{"formula": "Nb on Mo's site beside a vacancy of Se in free-standing monolayer 2H-MoSe2", "xc": "DFT-HSE06", "remark": "not checked against measurements", "pair binding energy (neutral pair from neutral constituents, energy released on pairing) [eV]": 0.21}